tetragonal VAl3 in I4/mmm, stoichiometric crystal, D022 structure | RPBE + transition-state theory with r2SCAN vibrations (remark: the same calculation in r2SCAN missed its lab check on diffusion in compounds; uses lower magnetic states in which it wasn't relaxed; a lower path may exist) | Arrhenius activation energy of the basal-plane mass-transport diffusion coefficient of V (not the tracer coefficient) at 300 °C: 3.61 eV | log10 of the mass-transport (not tracer) diffusion coefficient of V in cm²/s at 100 °C in the basal plane: -48.9 | log10 of the mass-transport (not tracer) diffusion coefficient of V in cm²/s at 300 °C in the basal plane: -31.9 | log10 of the mass-transport (not tracer) diffusion coefficient of V in cm²/s at 400 °C in the basal plane: -27.2